Computed values

1. NaCdF3 (sodium cadmium fluoride) in R3c, [11-20] axis strained uniaxially by -1%: HSE06 onset of strong absorption (10 per μm) 6.959 eV, reflectance at 589 nm 2.504 %, refractive index at 589 nm 1.376, extinction coefficient at 589 nm 0.000, refractive index at 193 nm 1.573, extinction coefficient at 193 nm 0.028
2. Na2UO4 in Pbam, +1.5% shear strain between [100] and [010]: GGA-PBEsol energy relative to the unstrained cell 0.272 meV/atom, shear stress 0.413 GPa
3. Fe6SiGe in P4/mmm, spins ferromagnetic: GGA-PBEsol energy of formation -0.28 eV/atom
4. Ta2Mo2S7Te in P3m1, [1-100] axis strained uniaxially by -0.5%: HSE06+D3(BJ) calculated band gap 0.00 eV